Calculated properties

rev-vdW-DF2 predicts that adsorbed SiH2Cl on the Si-terminated CoSi2(111) slab with a preadsorbed iPr-amd coverage of 1.3 nm⁻² (1.49 nm² cell, iPr-amd: N,N'-diisopropylacetamidinate) has a closest Si(ads)–Co(surf) contact of 2.29 Å, a minimum Si-Si bond length between adsorbate and surface of 2.72 Å, a Si–H bond distance in the adsorbate of 1.50 Å and a Si–Cl bond distance in the adsorbate of 2.17 Å.